At the transition-state theory on r2SCAN+rVV10 level, the reaction SnCl2(g) + H* → SnHCl2* (insertion in a surface bond) at a surface Si atom on H-passivated Si(110) (1.25 nm² supercell) (remark: not checked against measurements) shows a log10 of the rate constant of crossing the barrier in s⁻¹ (from the adsorbed state, 800 °C) of 5.0 and a log10 of the rate constant of crossing the barrier in s⁻¹ (from the adsorbed state, 1000 °C) of 6.2.